Calculated properties

* hydroxylated wurtzite ZnO(0001) (5.6 bridging OH/nm²), surface Zn atom (bonded to 3 O, and to Cl of the adsorbate; 1.4 Å below the adsorbate-free surface's top heavy atom; Zn-O 1.92 to 1.96 Å, Zn-adsorbate Cl 2.41 Å) beside intact adsorbed HfCl4, adsorbed at an areal density of 0.92/nm²: PBEsol ΔSCF on r2SCAN+rVV10 geometries (remark: its lab check passed, but had no case like this; the slab has an unscreened polarization field; the slab's own field lowers the top's lines by roughly 0.2 eV against the substrate's; a bond of the surface opens) Zn 2p3/2 core-level shift with respect to the substrate line 0.37 eV